First-principles data

Pb2Zn2Se3Te (R3m) by r2SCAN => hole mass (harmonic mean over directions) 0.581 m_e
K3H2F (P-3m1) by r2SCAN (remark: doubtful) => hole mass (harmonic mean over directions) 2.637 m_e
SrMgO4 (C2) by r2SCAN => hole mass (harmonic mean over directions) 1.851 m_e
Sc2Se2Te (Immm) by LDA => hole mass (harmonic mean over directions) 0.224 m_e
InAl3P4 (Pm) by LDA => hole mass (harmonic mean over directions) 0.371 m_e
Cs2MgBr4 (I4/mmm) by PBEsol (remark: doubtful) => hole mass (harmonic mean over directions) 1.502 m_e
NaLiGa2Te4 (I-4) by r2SCAN => hole mass (harmonic mean over directions) 0.435 m_e
NbV3O10 (P1) by HSE03 (remark: doubtful) => hole mass (harmonic mean over directions) 5.655 m_e
Cu2SiSe3 (Cmc21) by r2SCAN+D4 => hole mass (harmonic mean over directions) 0.649 m_e
Y3Sc2Ga2N7 (R-3m) by r2SCAN+D3(BJ)-ATM => hole mass (harmonic mean over directions) 0.661 m_e
BaSr3Br4I4 (I4mm) by TASK (remark: doubtful) => hole mass (harmonic mean over directions) 1.322 m_e
Mg3Cd3S5Se (P3m1) by r2SCAN => hole mass (harmonic mean over directions) 0.608 m_e
Zn2Ga3ScO8 (R-3m) by r2SCAN => hole mass (harmonic mean over directions) 1.506 m_e
bismuth niobate (I41/amd) by r2SCAN => hole mass (harmonic mean over directions) 0.642 m_e
TaTe2H (R3m) by SCAN (remark: doubtful) => hole mass (harmonic mean over directions) 0.399 m_e
Cd4HgSTe4 (R3m) by r2SCAN => hole mass (harmonic mean over directions) 0.122 m_e